Calculated properties

Formula, Symmetry, Case, Method, Volume per atom [Å³/atom]
LiBeF3, Pnma, -, DFT (r2SCAN), 7.6
Fe₃NTi₃, Fd3̄m, -, DFT-PBEsol, 11.5
CaCl₅Cs₂Rb, Pmc2₁, spin polarisation off, r2SCAN+rVV10, 36.4
Cd₂Cl₆V, R3̄, -, DFT-PBE, 28.5
CuLu₂O₄, I4/mmm, -, DFT (r2SCAN), 11.7
Cu₁₀Ir₅Os₂Ta₃, P4/mmm, -, DFT-PBE, 13.7
Br₆LaTl, F222, -, r2SCAN+rVV10, 49.5
As₂K₂Si, Ibam, -, DFT (r2SCAN), 29.6
TeS5, C2, -, r2SCAN+rVV10, 25.9
LaRh2Ga3, P6/mmm, -, DFT (r2SCAN), 17.9
Lu₃N₄U, I4/mmm, -, DFT (r2SCAN), 13.6
K₂MnCl₄ (potassium tetrachloromanganate(II)), P2₁/m, -, r2SCAN+U+rVV10, 28.7
IrMn₂Pd, P4/mmm, -, DFT-PBE, 14.0
FeCo3NiAl3, R-3m, -, DFT (r2SCAN), 11.5
F₆NaRb₂Tl, Fm3̄m, -, hybrid DFT (HSE06), 17.5
CuO₂Pb, Pmma, -, DFT (r2SCAN), 15.3